Calculated properties

formula, symmetry, theory, theoretical E_g [eV]
BaBe2O3, R3, DFT-HSE06, 4.88